Computed values

SbGaO$_3$ (space group Pnma); HSE06; strong-absorption onset (α = 10 μm⁻¹): 3.787 eV; reflectance at 589 nm: 17.90 %; optical constant n at 589 nm: 2.467; k at 589 nm: 0.000; optical constant n at 193 nm: 2.941; k at 193 nm: 1.327
YMoN$_3$ (space group Ama2); evGW0@r²SCAN; strong-absorption onset (α = 10 μm⁻¹): 3.020 eV; reflectance at 589 nm: 24.00 %; optical constant n at 589 nm: 2.921; k at 589 nm: 0.000; optical constant n at 193 nm: 2.482; k at 193 nm: 1.721
Ag2MnSeO6 (space group R3); r²SCAN; strong-absorption onset (α = 10 μm⁻¹): 1.970 eV; reflectance at 589 nm: 29.09 %; optical constant n at 589 nm: 3.168; k at 589 nm: 0.704; optical constant n at 193 nm: 1.718; k at 193 nm: 0.997
orthorhombic tin monoselenide (space group Pnma); GAM; strong-absorption onset (α = 10 μm⁻¹): 1.467 eV; reflectance at 589 nm: 49.75 %; optical constant n at 589 nm: 4.761; k at 589 nm: 2.170; optical constant n at 193 nm: 0.875; k at 193 nm: 2.024 [observed: refractive index = 3.595 (extrapolated to infinite wavelength)]